Computed values

La₂AgAl₇ in P4̄m2, #115, Sn_Al center (site 2 of 5), 1 in 28 by DFT (r2SCAN) → ΔE_sub 0.55 eV
zinc-blende MgTe, Cl_Te center, 1 in 16 by BEEF-vdW (remark: doubtful: it includes the strain energy of another functional's geometry) → ΔE_sub 0.64 eV
PtAg₃ in Pm3̄m, #221, Sb_Pt center, 1 in 8 by DFT (r2SCAN) → ΔE_sub 0.12 eV
SrPtCu₄ in P6̄m2, #187, Au_Cu center (6-fold site), 1 in 24 by DFT (LDA) (remark: doubtful: it includes the strain energy of another functional's geometry) → ΔE_sub -0.46 eV
KCu₃Se₂ in C2/m, #12, Zn_Cu center (9-fold site), 1 in 18 by r²SCAN+rVV10 → ΔE_sub 0.50 eV
Ag₅Cu₃ in Pmm2, #25, Au_Cu center (site 2 of 2), 1 in 12 by DFT (r2SCAN) → ΔE_sub -0.24 eV
MgHg₄Te₅ in Cm, #8, Br_Te center (site 5 of 5), 1 in 15 by hybrid DFT (HSE06) (remark: doubtful: it includes the strain energy of another functional's geometry) → ΔE_sub 0.07 eV
InGa₅PAs₅ in P2, #3, Be_Ga center (site 2 of 3), 1 in 10 by r²SCAN+rVV10 (remark: doubtful: it includes the strain energy of another functional's geometry) → ΔE_sub 0.76 eV
rutile-type RuO₂, Pd_Ru center, 1 in 8 by PET-MAD-S 1.6 (machine-learned potential) → ΔE_sub 1.98 eV
Mg₄PdAg₂ in R3̄m, #166, Cd_Ag center, 1 in 8 by DFT (r2SCAN) → ΔE_sub 0.15 eV
CdZn3Se2Te2 in Amm2, Sb substituting for Te (next to 2 Cd and 2 Zn), 1 in 8 by DFT (r2SCAN) → ΔE_sub 1.63 eV
Sb2Se2Te in R3m, Ir substituting for Sb (next to 6 Se), 1 in 14 by optB86b-vdW (remark: doubtful: it includes the strain energy of another functional's geometry) → ΔE_sub 0.79 eV